Calculated properties

Formula; System; Method; Remark; Reaction energy for uptake of the ligand [eV]
fluorinated α-Al2O3(0001), with 10.2 F per nm²; reaction Al(OCH3)* + F* + Si(CH3)3(OCH3)(g) → Al(OCH3)2* + SiF(CH3)3(g) at a top Al atom (originally bonded to 3 F and 3 O), in a rebuilt form of the surface, 1.37 nm² cell; RPBE//r²SCAN+rVV10; "not checked against measurements; the starting site has a lower form; the surface has many rebuilt forms, and lower ones may exist"; -0.44
Cl-terminated (1̄11) surface of monoclinic HfO₂ with 9.2 Cl atoms per nm²; reaction Hf(CH3)2* + Cl* + CH4(g) → Hf(CH3)3* + HCl(g) at a top Hf atom (originally bonded to 4 O and 3 Cl), 1.31 nm^2 surface supercell; rev-vdW-DF2//r²SCAN+rVV10; "not checked against measurements; includes the strain of a crowded layer; may include a rearrangement of the surface"; 2.38
amorphous AlF3; reaction Al* + F* + Ga(NMe2)3(g) → Al(NMe2)* + GaF(NMe2)2(g) at a top Al atom (originally bonded to 5 F), 1.39 nm² cell; r²SCAN+rVV10; "not checked against measurements; one site of one small amorphous model"; 0.23